DFT results

With r2SCAN+rVV10, we obtain for the etch step (*Ge)GeH2F → *GeF + GeH2(g) (GeH2 leaving) on H-terminated Ge(111) (one H per surface Ge atom) (in-plane cell area of 1.25 nm²) an outward surface dipole change per cell from before to after the step, with any gas-phase product removed of -0.12 e Å.
Calculations on a Zn atom (bonded to 4 O; 3.56 Å from the defect) at an O vacancy (charge 0; the missing O was bonded to 3 In and 1 Zn; nearest metals In at 1.9 Å, Zn at 1.9 Å, In at 2.1 Å, In at 3.2 Å and Zn at 3.5 Å) in amorphous In-Ga-Zn-O (In:Ga:Zn = 3:2:1) with HSE06 on r2SCAN geometries (remark: such values missed their lab check; a learned potential made the glass; it may ionize in a larger cell) yield a nuclear quadrupole coupling constant C_Q of ⁶⁷Zn of -20.7 MHz.
With r2SCAN+rVV10, we obtain for one Ne atom in amorphous ZrSiO4 network (guest stationary in the most stable position of one cell, its centre 2.48 Å from the nearest atom of the empty glass, nearest guest–host pair Ne–O at 2.60 Å) (remark: a learned potential made the glass) an ω_harm of the guest (highest mode, fixed host) of 200 cm-1, a rigid-host harmonic frequency ω of guest mode 2 (in descending order of frequency) of 70 cm-1 and a 3rd highest harmonic frequency from the guest-only partial Hessian of 30 cm-1.
Calculations on gaseous cyclo[C(CH2CH3)(SiCl3)CHCHCHCH] (10 Pa in 100 Pa N2) with unimolecular rate theory on ωB97M-V//PBE0-D3(BJ) (remark: this method missed its lab check on main-group rates; faster routes may be missing) yield a log k upper limit (base 10, k in s⁻¹) for total one-step unimolecular decomposition at 400 °C of -2.0.
With r2SCAN meta-GGA, we obtain for an O atom (bonded to 2 In and 2 Zn; 2.73 Å from the defect) at an O vacancy holding one H (charge -1; as H on metal; the missing O was bonded to 1 In, 1 Ga and 1 Zn; nearest metals Ga at 1.5 Å, Zn at 1.7 Å, In at 2.3 Å, Zn at 3.0 Å and Zn at 3.3 Å) in low-density amorphous InGaZnO4 (5.24 g/cm³) (remark: not checked against measurements; a learned potential made the glass; it may ionize in a larger cell; metals trap two of the electrons, and in HSE06 such forms are almost never as stable as charge +1; without the cell's charged background, about 0.2 eV higher per unit of positive charge; with the core hole its sign may differ) an O 1s binding energy shift in the initial-state approximation, relative to the O mean in the pristine film of -0.12 eV and an initial-state chemical shift of the O 1s XPS binding energy from the same atom's defect-free value of 0.09 eV.
With RPBE//r2SCAN+rVV10, we obtain for the reaction O-WCl3(OH)* + H2O → O-WCl2(OH)2* + HCl (co-reactant's ligand exchange; following O-H* + WCl5 → O-WCl4* + HCl and then O-WCl4* + H2O → O-WCl3(OH)* + HCl; the grafted W is bonded to one O and one OH of the surface) on SiO2(101) surface (α-cristobalite) bearing 4.9 OH/nm² as single silanols (surface supercell of 1.63 nm²) (remark: r2SCAN+rVV10 missed its lab check on barriers; a higher saddle may lie on the way; a lower path may exist) an E_a from the adsorbed state of 0.83 eV, an E_TS relative to separated reactants of 0.02 eV, an activation energy of the reverse reaction starting from the adsorbed products of 0.15 eV and an overall activation energy, largest rise from any state to a later one, with desorption included of 0.83 eV.
With optB88-vdW on rev-vdW-DF2 geometries, we obtain for an ordered monolayer of the alcohol C18H38O (R-OH → RO* + ½ H2, R = octadecyl) on bare Al(111) substrate (remark: this kind of calculation missed its lab check) a packing density with the lowest energy per molecule among 3.63, 4.15 and 4.84 of 4.15 molecules/nm².
With r2SCAN meta-GGA, we obtain for an O atom (bonded to 4 In; 3.35 Å from the defect) at an O vacancy holding two H (charge +2; as one H on metal and a hydroxyl; the missing O was bonded to 1 In and 3 Zn; nearest metals Zn at 1.7 Å, In at 1.9 Å, Zn at 2.2 Å, Zn at 2.7 Å and In at 3.3 Å) in amorphous In-Zn mixed oxide with a molar In-to-Zn ratio of 1:2 (remark: such values missed their lab check; a learned potential made the glass) a ¹⁷O NMR quadrupolar coupling parameter C_Q of -2.90 MHz and a quadrupolar asymmetry parameter η_Q of 0.45.
With r2SCAN on HSE06 geometries, we obtain for an Au_Ti center in antiferrodistortive SrTiO3 (charge -2, spin 1/2, about C1 symmetry, nucleus: Ti with 6 O at 1.81 to 2.03 Å, 3.92 Å from the atom with the most spin) (remark: hardly checked against measurements for such a metal; this charge is never the stable one; some of the distortion may be the host's own; in a test radical the isotropic part was over 25% off the all-electron value) an isotropic hyperfine parameter a for ⁴⁷Ti of -9.36 MHz and a dipolar hyperfine constant T for ⁴⁷Ti (A∥ = a_iso + 2T) of -1.27 MHz.
With HISS, we obtain for an As dangling bond (backed by two Ga and one As) with added NH2 near the interface of Al2O3 on As-terminated GaAs(001) (bottom As-terminated (001) GaAs/Al2O3 interface #2, site 1.2 Å into GaAs) (remark: one site in one model; the site was built around H, so may be tight; a lower structure may be missing; the passivant also bonds to other atoms; not checked against measurements) an E_b (positive if bound) relative to an isolated NH2 radical at fixed charge -1 of 1.24 eV, a binding energy (positive if bound) relative to a free NH2 radical, Fermi level at the VBM of GaAs of 2.61 eV, a passivation energy relative to a free NH2 radical (positive for binding), mid-gap Fermi level in GaAs of 1.80 eV and a binding energy (positive if bound) relative to a free NH2 radical, Fermi level at the CBM of GaAs of 1.35 eV.
Calculations on the gas-phase reaction W(CO)5(NH3) → W(CO)4(NH3) + CO with a collision-limit estimate on r2SCAN-D4//PBE0-D3(BJ) (remark: not checked against measurements) yield a log₁₀ of the upper-bound high-pressure-limit rate coefficient in s⁻¹ at 200 °C of -2.6, a log₁₀ of the upper-bound high-pressure-limit rate coefficient in s⁻¹ at 300 °C of 1.1 and a log₁₀ of the upper-bound high-pressure-limit rate coefficient in s⁻¹ at 400 °C of 3.6.
Calculations on the reaction SiHCl3* → SiHCl2* + Cl* on Ru/Si-terminated CsCl-type RuSi(110) with 16.5 Ru per nm² preadsorbed (A = 0.97 nm²) with optB88-vdW//rev-vdW-DF2 (remark: the same calculation in rev-vdW-DF2 missed its lab check on clean surfaces' barriers; the program warned about an electronic state; an adsorbed state may be short-lived; it may split as it lands; the saddle is mainly another motion than the bond's breaking; further bonds break past the saddle) yield an activation barrier relative to the adsorbed reactant of 0.10 eV.
Calculations on Ta(CH3)3(NH2)Cl2(a) + H(a) → Ta(CH3)2(NH2)Cl2(a) + CH4(a) on an ε-TaN(10-11) slab terminated by N atoms with r2SCAN+rVV10//rev-vdW-DF2 (remark: this method puts whole depositions too far uphill; a bond is so stretched that an adsorbate may be little more than its pieces; a pose with a barely broken bond is lower) yield a ΔE_rxn (species adsorbed separately) of -1.41 eV.
Calculations on perovskite-type NaTaO3 ((110) film at +2% biaxial strain, space group Pna21, pseudocubic axes a ≤ b) with r2SCAN+rVV10 (remark: not checked against measurements; functionals disagree on how polar it is) yield a mean polar displacement Δ_Ta along a of 0.000 angstrom, an average polar displacement of Ta along b of 0.000 angstrom and an average polar displacement of Ta along c of 0.051 angstrom.
With rev-vdW-DF2, we obtain for H transfer to the surface (SiH3CH3* → SiH2CH3* + H*) on the Si-terminated Mo3Si(110) slab with a preadsorbed I layer of 5.9 atoms nm⁻² (A = 1.35 nm²) (remark: not checked against measurements) a ΔE_rxn (species adsorbed separately) of 0.21 eV.
With DD-PBE0 on r2SCAN+rVV10 geometries, we obtain for Sr5Ti4O13:K,Ta (RP structure, 1 K_Sr and 1 Ta_Ti per 2 f.u.) (lowest-energy configuration found, zero stress, space group C2) (remark: not checked against measurements) a computed E_gap of 3.51 eV.
Calculations on an As vacancy near the interface of Al2O3 on cation-terminated In0.5Ga0.5As(001) (7.9 Å into the In0.5Ga0.5As from interface 1, the upper cation-terminated (001) face of In0.5Ga0.5As against Al2O3, at a site bonded to 2 Ga + 2 In) with HSE06 hybrid DFT (remark: one site in one model; one charge is only metastable; not converged with the cell's size; this method missed its lab check; includes rebonding) yield a ΔQ (+1/-1) of 12.2 amu^½ Å.
With DD-PBE0 on HSE06 geometries, we obtain for As_Ga–Ga_As in GaAs (charge +1, spin 1/2, about Cs symmetry, nucleus: Ga with 4 As at 2.45 to 2.47 Å, 6.17 Å from the atom with the most spin, mean of 2 alike) (remark: probably depends on the cell's size; sensitive to the k-mesh) a Voronoi atomic spin population ρ of 0.018 electrons.
Calculations on Hf_Al–Ti_Al in AlN (charge -1, spin 3/2, about C1 symmetry, nucleus: N with 4 Al at 1.87 to 1.92 Å, 3.53 Å from the atom with the most spin) with HSE06 hybrid DFT (remark: the ground state is unsure) yield a smallest-magnitude principal value of the ¹⁴N hyperfine tensor of 4.29 MHz, a ¹⁴N principal hyperfine coupling constant (middle by magnitude) of 4.33 MHz, a ¹⁴N HFC tensor principal value of greatest magnitude of 5.72 MHz and a core spin-polarisation contribution to the ¹⁴N Fermi contact term of -0.28 MHz.
With GGA-PBEsol, we obtain for randomly placed Zr atoms on Al sites in Zr4Al3 in P6/mmm (14% of Al sites, equivalent to 6.2 per 100 total lattice sites) a typical spacing from one aluminum atom to the closest other aluminum atom of 2.69 angstrom, a typical d_NN(Al→Zr) of 2.88 angstrom and a typical spacing from one zirconium atom to the closest other zirconium atom of 2.93 angstrom.
With HSE06 hybrid DFT, we obtain for a Hg_Ti center in rutile TiO2 in P42/mnm (charge -1, spin 1/2, about Ci symmetry, nucleus: O with 2 Ti at 1.89 to 1.90 Å and 1 Hg at 2.11 Å, 2.11 Å from the atom with the most spin, mean of 2 alike) (remark: this charge is never the stable one) a p-orbital spin population in the atom's PAW sphere of 0.074 electrons.
With r2SCAN meta-GGA, we obtain for C_O–N_O in α-Al2O3 in R-3c (global-minimum configuration found for each charge state) (remark: not checked against measurements) an acceptor ionization energy (0/−) of 3.46 eV, a pressure dependence of the (0/-1) level above E_V, d(E_T − E_V)/dP of 6 meV/GPa and a ∂(E_CBM − ε(0/-1))/∂P of 44 meV/GPa.
With harmonic transition-state theory on optB88-vdW//rev-vdW-DF2, we obtain for the reaction CuCl* + H* → Cu* + HCl* on Al/Cu-terminated θ-CuAl2(101) (remark: the same calculation in rev-vdW-DF2 missed its lab check on barriers; the saddle is only one stage's, and another may be higher; DFT didn't follow the whole path) a base-10 logarithm of the per-site forward rate constant in s⁻¹ at 200 °C and unit coverages of -2.9, a base-10 logarithm of the per-site forward rate constant in s⁻¹ at 300 °C and unit coverages of 0.0, a base-10 logarithm of the per-site forward rate constant in s⁻¹ at 400 °C and unit coverages of 2.0 and a log₁₀(k_−1/s⁻¹), reverse step, per site with θ = 1 for each reacting adsorbate, T = 300 °C of 11.0.
Calculations on interstitial B at the Si core of the basal 30° Shockley partial in SiC in P63mc (4H polytype, Burgers vector 1/3⟨1-100⟩, line along ⟨11-20⟩, glide plane (0001), core structure: glide set, with its core atoms paired along the line, one defect per 12.3 Å of line) with r2SCAN meta-GGA (remark: this method missed its lab check in Si) yield a defect–dislocation interaction energy at defect charge q = +1, with attraction counted as positive of 2.37 eV, a defect–dislocation interaction energy at defect charge q = 0, with attraction counted as positive of 2.92 eV and a defect–dislocation interaction energy at defect charge q = -1, with attraction counted as positive of 2.66 eV.
Calculations on Mg on In's site next to Zr on In's site in bixbyite In2O3 in Ia-3 (charge +1, spin 1/2, on the In site with 6 O at a mean 2.18 Å and the In site with 6 O at a mean 2.19 Å, about C1 symmetry, nucleus: O with 4 In at 2.13 to 2.32 Å, 2.66 Å from the atom with the most spin) with PBEsol on HSE06 geometries yield an isotropic hyperfine interaction with the oxygen-17 nucleus of -9.90 MHz, a ¹⁷O anisotropic hfi parameter (A∥ − a)/2 of -27.0 MHz, a C_Q(¹⁷O) of -2.10 MHz and a Voronoi atomic spin population ρ of 0.170 electrons.
With DD-PBE0 on HSE06 geometries, we obtain for F_O–Ti_Zr in m-ZrO2 (charge 0, spin 1/2, on the O site with 3 Zr at a mean 2.09 Å, about C1 symmetry, nucleus: O with 1 Ti at 2.03 Å and 2 Zr at 2.05 to 2.11 Å, 2.03 Å from the atom with the most spin) an isotropic hyperfine interaction with the oxygen-17 nucleus of 3.88 MHz, a ¹⁷O anisotropic hfi parameter (A∥ − a)/2 of -2.07 MHz, a C_Q(¹⁷O) of -1.22 MHz and a Voronoi atomic spin population ρ of 0.015 electrons.
Calculations on a single N2 molecule on free-standing monolayer hexagonal BN with a four-atom nanopore centred on a missing N, rimmed by 6 atoms each with one H (at the equilibrium physisorption geometry) with r2SCAN+rVV10 yield a minimum distance between any N atom of the molecule and any N atom of the sheet of 3.43 angstrom, an intramolecular N–N distance of 1.099 angstrom, a largest shift in position of a sheet atom of 1.49 angstrom and a total spin magnetic moment of 0.00 μB.
Calculations on the ligand transfer F* + HCOOH → HCOO* + HF, which hands HCOO to a top Ga atom (originally bonded to 5 F) on GaF3(01-12), fivefold site (cell area 2.01 nm²) with r2SCAN+rVV10 (remark: not checked against measurements) yield a pre-reaction adsorption energy, negative for a bound state of -1.96 eV, an E_rxn, isolated reactants to isolated products of -1.15 eV, an energy of reaction from the isolated reactants to the adsorbed products, without desorption of -2.62 eV and a desorption energy (E_des) of the gas-phase product of 1.48 eV.
With r2SCAN+rVV10, we obtain for Er-doped m-Hf0.5Zr0.5O2 (P21/c), 6.25 cat% Er, with 1.56% compensating O vacancies (polar-phase (001) in-plane lattice, ε_∥ = -2%, this phase in its lowest-energy epitaxial orientation, single quasirandom Hf15Zr15Er2O63 supercell) a mean O bond length of 2.117 angstrom.
Calculations on NbOI2-type TaOClBr monolayer, Cl/Br bridge-ordered, metals dimerized across Cl (polar initial guess, then relaxed) with PBEsol with spin-orbit coupling (remark: not checked against measurements; it has no polar well) yield a VBM at S relative to the vacuum level above of -5.578 eV and a CBM at Y vs. vacuum (top surface) of -4.778 eV.
Calculations on the step along [011] on the (100) surface of Co in Fm-3m (obtained from the unreconstructed stepped (7 -1 1) surface with single-layer steps and 8.6 Å terraces) with r2SCAN+rVV10 on rescaled PBEsol geometries (remark: this method missed its lab check) yield a step formation energy E_step per unit cell along the step of 360 meV and a step line energy of 145.3 meV/Å.
Calculations on Ga_Mg–Ga_Mg in MgO (net charge +1, spin state S = 1/2, defect symmetry ~C2v) with PBEsol on HSE06 geometries (remark: this charge is never the stable one) yield a total net spin on gallium atoms of 0.30 electrons, a total net spin on magnesium atoms of 0.17 electrons and a total net spin on oxygen atoms of 0.53 electrons.